Crystal & Space group & Method & Result \\
\hline
Ruddlesden-Popper Ba2ZrO4 & I4/mmm & DD-r2SCANH with spin-orbit coupling & calculated band gap 5.65 eV \\
K$_2$MgSb & P4/nmm, tetragonal & r2SCAN, from the Fermi surface & mean plasma frequency 2.20 eV \\
MnTi$_2$GeO$_6$ & R3, rhombohedral & r2SCAN+U & density 4.53 g/cm³; energy above competing phases 142 meV/atom \\
K3Na2AlGe2S8 & P1 & r2SCAN meta-GGA & formation energy -1.13 eV/atom \\